Calculated properties

DFT (r2SCAN) predicts that a pair made of a Ge vacancy and In at a substitutional site in diamond-cubic Ge (space group Fd-3m, #227) (energetically preferred configuration in each charge state) (remark: the spin is unsure) has a relaxation volume of the defect with charge -1, electron chemical potential at the VBM of -15.9 Å^3, a relaxation volume ΔV_rel of the -1 charge state, Fermi energy at the conduction band edge of -23.3 Å^3, a strain derivative of the defect formation energy, dE_f/dε, for biaxial tension in the (001) plane, q = -1, EF at the VBM of 93 meV/%, a lowest slope of formation energy vs. tensile strain among defect orientations, uniaxial stress along [110], charge -1, Fermi level at the valence band maximum of -6 meV/% and a formation energy change per unit tensile strain under [110] uniaxial stress, highest value over orientations, q = -1, EF at the valence band maximum of 96 meV/%.
DD-r2SCAN predicts that a pair made of a Li substitutional on Ga and an As substitutional on N in alpha-GaN (energetically preferred configuration in each charge state) (remark: not checked against measurements) has a defect relaxation volume for q = 0 of 9.5 Å^3, a biaxial strain coefficient of the formation energy, (001) plane, tensile strain positive, charge state q = 0 of -57 meV/%, a lowest slope of formation energy vs. tensile strain among defect orientations, uniaxial stress along [100], charge 0 of -102 meV/% and a strain derivative of the defect formation energy for uniaxial stress along [100] (tensile strain positive), charge state 0, maximum over defect orientations of 130 meV/%.
hybrid DFT (HSE06) predicts that interstitial Pt in MgO (space group Fm-3m) (in the lowest form on its migration path) (remark: not checked against measurements) has a relaxation volume of the defect with charge +2, electron chemical potential at the VBM of 34.7 Å^3 and a relaxation volume ΔV_rel of the +2 charge state, Fermi energy at the conduction band edge of 55.4 Å^3.
DD-r2SCAN predicts that a pair made of Cu at an interstitial site and a Hf substitutional on Si in α-quartz SiO2 (space group P3221, #154) (energetically preferred configuration in each charge state) (remark: not checked against measurements) has a relaxation volume of the defect with charge +2, electron chemical potential at the VBM of 15.6 Å^3 and a relaxation volume ΔV_rel of the +2 charge state, Fermi energy at the conduction band edge of 56.9 Å^3.